{"formula": "Nb₁₀FeCo", "sg": "No. 139", "xc": "r2SCAN meta-GGA", "V/N [Å³ per atom]": 16.9}
{"formula": "MgSn2Zn2O5", "sg": "R3m", "xc": "SevenNet-l3i5 (machine-learned potential)", "V/N [Å³ per atom]": 14.8}
{"formula": "Co₃Ge", "sg": "No. 221", "xc": "DFT (PBEsol)", "V/N [Å³ per atom]": 10.8}
{"formula": "CdSn₂ZnTe₄", "sg": "No. 12", "xc": "r2SCAN meta-GGA", "V/N [Å³ per atom]": 28.8}